Computed values

When the recoil ejection of O from the surface of bare (010) surface of β-Ga<sub>2</sub>O<sub>3</sub> in a reconstructed form (9.37 eV recoil of the topmost O atom (2 O-Ga bonds to the surface) at 25° to the outward normal, random open azimuth, 1.37 nm² supercell, 0 K, one trajectory) is calculated with r2SCAN molecular dynamics, the force pulling the O back (at 73.08 fs) is 0.19 eV/Å.